Task: estimate the r²SCAN+rVV10 result for the reaction N-H* + Ru(EtCp)(dmpd) → N-Ru(dmpd)* + EtCpH (Ru(EtCp)(dmpd) = (2,4-dimethylpentadienyl)(ethylcyclopentadienyl)ruthenium) at a full inhibitor layer of butanal (bound by butanal → C4H8O*; 0.9 per nm²) on non-crystalline Si3N4 with 4.3 surface NH2 and 4.3 surface NH per square nanometer (1.16 nm² periodic slab model) (remark: not checked against measurements; crowded by its periodic images; its edge-sharing tetrahedra may be unusually reactive; one patch of a glass that a learned potential made; the slab has a lower form).
Answer: E_TS − E_IS, with the adsorbed state as initial state (IS) 2.08 eV

Q: What does r²SCAN+rVV10 give for the short-circuited Cu/o-Hf0.5Zr0.5O2/Cu heterostructure (polar Pca2_1 phase, all layers (001)-oriented) (8 cation planes thick, ordered alloy, fcc Cu strained to fit the film, abrupt single-domain model, polarization counted from cubic fluorite, at the interface that the polarization points toward) (remark: not checked against measurements)?
A: The O(film)–Cu(electrode) contacts per unit interface area is 7.6 per nm², the minimum d(O–Cu) across the interface (film O, electrode Cu) is 2.08 angstrom, the mean interfacial bond length between film O and electrode Cu is 2.09 angstrom, the Zr(film)–Cu(electrode) contacts per unit interface area is 15.1 per nm², the minimum d(Zr–Cu) across the interface (film Zr, electrode Cu) is 2.86 angstrom and the mean interfacial bond length between film Zr and electrode Cu is 3.01 angstrom.

Q: What does r2SCAN give for an In atom (bonded to 5 O; to 6 O without the defect; 3.61 Å from the defect) at interstitial H (charge -1; as a hydroxyl; nearest metals Zn at 2.4 Å, Ga at 2.4 Å, Ga at 2.5 Å, In at 2.7 Å and Zn at 2.7 Å) in amorphous InGaZnO4 quenched at 270 K/ps (remark: not checked against measurements; a learned potential made the glass; the structure isn't a minimum in HSE06; it may ionize in a larger cell; metals trap two of the electrons, and in HSE06 such forms are almost never as stable as charge +1; without the cell's charged background, about 0.2 eV higher per unit of positive charge; with the core hole its sign may differ)?
A: The In 1s XPS binding energy shift (initial-state approximation) referenced to the mean of all In sites in the defect-free film is 0.05 eV and the initial-state In 1s core-level binding energy shift relative to the same atom in the defect-free structure is 0.06 eV.

Task: estimate the ωB97X-D3(BJ) result for gaseous [(CuI)2]⁺ (doublet, cation of: copper monoiodide dimer).
Answer: ZPE correction 0.059 eV

Q: What does r²SCAN with HSE06 band edges give for N on C's site in 4H-SiC in P63mc (on the 2b site with 4 Si neighbours at a mean 1.88 Å, with the pure elements as reservoirs) (remark: not checked against measurements)?
A: The formation energy with the Fermi level at midgap is -1.28 eV and the defect charge state q (E_F at midgap) is 1 e.

Q: What does PBEsol give for wurtzite Al0.75Sc0.25N with Si on 4.17% of the cation sites and C on 4.17% of the anion sites (stress-free, one quasi-random Al34Sc12Si2C2N46 cell, single domain) (remark: the same calculation in r2SCAN+rVV10 missed its lab check)?
A: The d33 piezoelectric coefficient is 20.2 pm/V, the d31 piezoelectric coefficient is -7.2 pm/V, the d15 piezoelectric coefficient is -2.6 pm/V and the effective d33,f of a film clamped by its substrate, along c is 11.70 pm/V.

Q: What does scalar-relativistic MP2 give for a pair of neutral Cr and Hf atoms in vacuum (lowest-lying state found, measured from the free-atom dissociation limit) (remark: not checked against measurements)?
A: The energy relative to the separated atoms at R = 0.35 Å is 6363.8 eV, the energy relative to the separated atoms at R = 0.4 Å is 4312.0 eV, the energy relative to the separated atoms at R = 0.45 Å is 2986.5 eV, the energy relative to the separated atoms at R = 0.5 Å is 2123.5 eV, the energy relative to the separated atoms at R = 0.6 Å is 1140.8 eV and the energy relative to the separated atoms at R = 0.7 Å is 631.1 eV.

Task: estimate the PBEsol result for a 4-atom Mo cluster on fluorinated α-Al2O3(0001), with 15.3 bridging F per nm² (lowest form found, unreacted with the surface) (remark: the same calculation in r2SCAN+rVV10 missed its lab check; a cluster changed between flat and heaped in this method; the flat form isn't level).
Answer: energy gain per atom on clustering of isolated adatoms (positive if clustering is favourable) 3.08 eV, adatom detachment energy (one atom, final state an isolated adatom) 4.76 eV, E/atom above the bulk metal 4.03 eV, binding energy per atom relative to free atoms (positive = bound) 3.09 eV and energy required to break up into separate 2- and 2-atom clusters on the surface 3.03 eV